First-principles data

La2AgAuSn2 (P3m1)
functional: r²SCAN
B0: 70 GPa

SrLa3Ni8 (R3m)
functional: r²SCAN
B0: 103 GPa

La2GaSn (Amm2)
functional: r²SCAN
B0: 57 GPa

Sc4C2P (Cmcm)
functional: r²SCAN
B0: 126 GPa

KCd13 (Fm-3c)
functional: r²SCAN
B0: 50 GPa

ScZr2Ag (Pmma)
functional: r²SCAN
B0: 89 GPa

Ca8Sb5Te (I-4)
functional: r²SCAN+rVV10
B0: 43 GPa

HfWMn (Imma)
functional: r²SCAN
B0: 183 GPa